formula; symmetry; case; functional; remark; E_f [eV/atom]
rhombohedral Ta2Co3Ir; R-3m; -; DFT (PBEsol); -; -0.31
CoAuAgIn; F-43m; -; LAK; "not the ground state; doubtful: it includes the strain energy of another functional's geometry"; 0.15
Ce2CuRuSi2; P-4m2; -; r2SCAN meta-GGA; doubtful: the cell isn't fully relaxed; -0.60
monoclinic HfTi2PdNi3Sb4; Pm; -; LAK; doubtful: it includes the strain energy of another functional's geometry; -0.41
BaRuGeO6; P312; -; r2SCAN meta-GGA; -; -1.82
La4InGaN2; P-6m2; -; DFT (PBEsol); -; -0.83
cubic Ti2MoCu; Fm-3m; -; OFR2; -; -0.12
cubic Mn2GaS4; Fd-3m; -; HSE06 hybrid DFT; not the ground state; -0.87
trigonal NaLiZrF6; P312; -; DFT-LDA; -; -3.82
rhombohedral HgSc4P4Te; R3m; -; DFT (PBEsol); -; -1.01
C5H10N2Te2; C2/c; -; rVV10; -; 0.02
CoPtPdSi3; P4mm; -; MACE-MPA-0 (machine-learned potential); doubtful: it relaxed to a cell whose proportions differ from the given one's by over 8%; -0.30
hexagonal Zr6GeSb2; P-62m; ordered, space group P-62m, 42% unlike pairs; AM05; doubtful: it includes the strain energy of another functional's geometry; -0.69
monoclinic SnV2O6; C2/c; -; DFT (PBEsol); -; -2.08
tetragonal V3CrC4; P4/mmm; -; r²SCAN+rVV10; doubtful: it includes the strain energy of another functional's geometry; -0.37
TiIr2; Cmmm; -; r²SCAN+D3(BJ)-ATM; -; -0.86